| Compound | Case | Method | Remark | Minimum harmonic wavenumber among the band's modes [1/cm] | Harmonic frequency ω of the band's highest-frequency mode [1/cm] |
|---|---|---|---|---|---|
| α-cristobalite SiO<sub>2</sub>(101) surface with 4.9 single silanol groups per nm² | band of the Si-O stretch of OH bonded to Si (mixed with the motion of the slab's own bonds; the higher in wavenumber of 2 such; 2 modes per cell) at the reacting site after the step Ru(chd)(CO)3 → Ru(chd)(CO)2* + CO (chd = 1,3-cyclohexadiene), 1.6 nm² per periodic cell | r2SCAN+rVV10 | such values missed their lab check in r2SCAN+rVV10; the product may have lower forms | 965 | 969 |